Computed values

Al substituting for Si at the Σ11 (113)[1-10] symmetric tilt grain boundary in fluorite NiSi2, one solute atom per 0.72 nm² by r2SCAN (remark: not checked against measurements) -> segregation energy at the most stable site, relative to a substitutional site in bulk NiSi$_{2}$ (negative = favorable segregation) 0.13 eV